First-principles data

## hydroxyl-terminated bixbyite Y2O3(111) (3.1 bridging OH nm⁻²) with an additional 0.5 HCl nm⁻² adsorbed, 1.94 nm² supercell
r2SCAN+rVV10 results
remark: from a provisional projection
ICOHP_avg,before of retained O–Y back bonds for surface O that ends up bonded to 1 added H: -4.42 eV
avg. ICOHP (O–Y back bonds, intact), after modification, surface O bound to 1 added H: -2.54 eV